Computed values

Sr4FeIrO8 in Cmmm / r2SCAN meta-GGA / ΔE$_{f}$: -2.37 eV per atom
Er$_{2}$Cu$_{9}$Ti$_{12}$O$_{36}$ in P$\bar{3}$ / r2SCAN+U / ΔE$_{f}$: -2.60 eV per atom
Cu$_{2}$MgSiSeS$_{3}$ in Cm / r2SCAN meta-GGA / ΔE$_{f}$: -0.79 eV per atom
LiCd$_{2}$InTe$_{4}$ in I$\bar{4}$2m / r2SCAN+rVV10 / ΔE$_{f}$: -0.63 eV per atom
Ti$_{6}$Al$_{2}$C in P$\bar{3}$m1 / r2SCAN meta-GGA / ΔE$_{f}$: -0.48 eV per atom
Mn$_{2}$V$_{3}$O$_{8}$ in C2/m / r2SCAN+rVV10 / ΔE$_{f}$: -2.48 eV per atom
Ca$_{2}$PO$_{3}$N in Pnma / r2SCAN meta-GGA / ΔE$_{f}$: -2.65 eV per atom
CaCu$_{7}$O$_{12}$ in Im$\bar{3}$ / r2SCAN meta-GGA / ΔE$_{f}$: -0.86 eV per atom